{"formula": "InGaAs2", "sg": "#166", "case": "substitutional Tl on the Ga site (TlGa), 1-in-7 replacement", "xc": "MS1", "remark": "doubtful: it includes the strain energy of another functional's geometry", "substitutional energy [eV]": 0.5}
{"formula": "Ba2Au3CuAs4", "sg": "#21", "case": "substitutional Ag on the Au site (AgAu) (5-fold site), 1-in-9 replacement", "xc": "r2SCAN+SOC", "remark": "doubtful: it includes the strain energy of another functional's geometry", "substitutional energy [eV]": 0.4}
{"formula": "L12 TiPd3", "case": "substitutional Ta on the Ti site (TaTi), 1-in-8 replacement", "xc": "DFT-r2SCAN", "substitutional energy [eV]": 1.2}
{"formula": "Y3Pt2Au3", "sg": "#157", "case": "substitutional Zr on the Y site (ZrY), 1-in-9 replacement", "xc": "SevenNet-0 (machine-learned potential)", "substitutional energy [eV]": 0.7}
{"formula": "stannite-type Cu2ZnGeSe4", "case": "substitutional Mn on the Zn site (MnZn), 1-in-4 replacement", "xc": "SevenNet-l3i5+D3(BJ) (machine-learned potential)", "substitutional energy [eV]": 0.2}
{"formula": "Ni4AgIn", "sg": "F-43m", "case": "Fe substituting for Ni, 1 in 16", "xc": "DFT-r2SCAN", "remark": "doubtful", "substitutional energy [eV]": 0.0}
{"formula": "Ta5WCN5", "sg": "#6", "case": "substitutional S on the N site (SN) (site 1 of 5), 1-in-10 replacement", "xc": "DFT-r2SCAN", "substitutional energy [eV]": 3.1}
{"formula": "SrAg2Al3", "sg": "#191", "case": "substitutional Cu on the Ag site (CuAg), 1-in-12 replacement", "xc": "DFT (LDA)", "remark": "doubtful: it includes the strain energy of another functional's geometry", "substitutional energy [eV]": 0.2}
{"formula": "Ba2CuSi2O7", "sg": "#113", "case": "substitutional Cl on the O site (ClO) (site 1 of 3), 1-in-28 replacement", "xc": "r2SCAN+D3(BJ)", "remark": "doubtful: it includes the strain energy of another functional's geometry", "substitutional energy [eV]": 4.1}
{"formula": "Ni13Al3", "sg": "#38", "case": "substitutional Pb on the Al site (PbAl) (next to 2 Al and 10 Ni), 1-in-6 replacement", "xc": "DFT-PBEsol", "substitutional energy [eV]": 2.8}
{"formula": "TiSnTe4", "sg": "#82", "case": "substitutional In on the Sn site (InSn), 1-in-5 replacement", "xc": "DFT-PBEsol", "substitutional energy [eV]": 0.1}
{"formula": "KBiO2", "sg": "#15", "case": "substitutional Pb on the Bi site (PbBi), 1-in-8 replacement", "xc": "DFT-PBEsol", "substitutional energy [eV]": 1.3}
{"formula": "Ag2CuPSe4", "sg": "#82", "case": "substitutional Si on the P site (SiP), 1-in-5 replacement", "xc": "DFT-r2SCAN", "substitutional energy [eV]": -1.0}
{"formula": "NbAu2", "sg": "#191", "case": "substitutional Bi on the Nb site (BiNb), 1-in-9 replacement", "xc": "DFT-PBEsol", "remark": "doubtful", "substitutional energy [eV]": 1.9}
{"formula": "Pt3Ag", "sg": "#187", "case": "substitutional Au on the Ag site (AuAg), 1-in-9 replacement", "xc": "PET-OMAD-S (machine-learned potential)", "substitutional energy [eV]": 0.1}
{"formula": "Fe7Co2", "sg": "P-3m1", "case": "Au substituting for Fe (next to 4 Co and 4 Fe), 1 in 28", "xc": "DFT-r2SCAN", "remark": "doubtful", "substitutional energy [eV]": 1.0}
{"formula": "rutile IrO2", "case": "substitutional Sc on the Ir site (ScIr), 1-in-8 replacement", "xc": "rMS-RPBEl", "substitutional energy [eV]": -6.9}
{"formula": "Cr3Si-type Mo3Si", "case": "substitutional Rh on the Mo site (RhMo), 1-in-24 replacement", "xc": "SOGGA", "substitutional energy [eV]": 0.8}
{"formula": "BaGe2", "sg": "Pnma", "case": "K substituting for Ba (9-fold site), 1 in 16", "xc": "PET-OMat-S (machine-learned potential)", "substitutional energy [eV]": 1.4}
{"formula": "Sc8C3NS3", "sg": "#166", "case": "substitutional In on the Sc site (InSc) (6-fold site), 1-in-16 replacement", "xc": "DFT-PBEsol", "substitutional energy [eV]": 4.0}
{"formula": "HgZnTe2", "sg": "Pmn21", "case": "Se substituting for Te (next to 3 Hg and 1 Zn), 1 in 16", "xc": "SevenNet-l3i5 (machine-learned potential)", "substitutional energy [eV]": -0.2}
{"formula": "wurtzite-derived BeSiN2", "case": "substitutional Ti on the Si site (TiSi), 1-in-8 replacement", "xc": "PET-OMat-S (machine-learned potential)", "substitutional energy [eV]": 0.7}
{"formula": "HgGe2S2", "sg": "#166", "case": "substitutional P on the S site (PS), 1-in-14 replacement", "xc": "DFT-r2SCAN", "substitutional energy [eV]": 0.5}
{"formula": "Ti2NiAs", "sg": "#2", "case": "substitutional P on the As site (PAs), 1-in-8 replacement", "xc": "DFT (LDA)", "remark": "doubtful: it includes the strain energy of another functional's geometry", "substitutional energy [eV]": -0.9}